Calculated properties

Crystal  Symmetry  System  Theory  Remark  Result
amorphous indium gallium zinc oxide with an atomic ratio of In:Ga:Zn = 1:4:1  -  In atom (bonded to 6 O; 3.56 Å from the defect) at an O vacancy (charge +2; the missing O was bonded to 1 Ga and 2 Zn; nearest metals Ga at 2.2 Å, Zn at 2.4 Å, Zn at 2.6 Å, Ga at 3.2 Å and Ga at 3.5 Å)  r²SCAN  not checked against measurements; a learned potential made the glass; includes a lasting rearrangement of the glass; without the cell's charged background, about 0.2 eV higher per unit of positive charge; with the core hole its sign may differ  initial-state In 1s binding-energy shift (relative to its element's mean in the defect-free film) -0.23 eV; initial-state In 1s binding-energy shift (relative to the same atom without the defect) 0.32 eV
platinum  Fm-3m, No. 225  foreign Co atom on the (111) crystal face, Co substituting for a surface-layer Pt atom at the foot of the close-packed B-type step (triangular microfacet) on unreconstructed vicinal (332), terrace width 12.8 Å, one Co per 8.3 Å of step  GGA-PBEsol  -  magnetic moment of Co 2.1 μB
c-boron nitride  -  H incorporated on the N sublattice, neutral, H relaxed off-center, defect concentration 1 × 10²⁰ cm⁻³  HSE06 (partly with r²SCAN force constants) + T-matrix and Boltzmann transport  the same calculation in r2SCAN missed its lab check; from a small supercell, whose images affect the defect strongly; rough, as a distortion around the defect is nearly unstable  mean phonon-defect scattering rate from the force-constant change alone (3 THz) 1.3 ns⁻¹; mean phonon-defect scattering rate from the force-constant change alone (4 THz) 9.6 ns⁻¹; mean phonon-defect scattering rate from the force-constant change alone (6 THz) 240 ns⁻¹; mean phonon-defect scattering rate from the force-constant change alone (8 THz) 36 ns⁻¹; mean phonon-defect scattering rate from the force-constant change alone (12 THz) 180 ns⁻¹; mean phonon-defect scattering rate from the force-constant change alone (16 THz) 140 ns⁻¹
2-atom zinc cluster on the (100) surface of copper  -  unreacted adsorbed state  GGA-PBEsol  the same calculation in r2SCAN+rVV10 missed its lab check  energy of the heaped or upright form less the flat-lying form 1.28 eV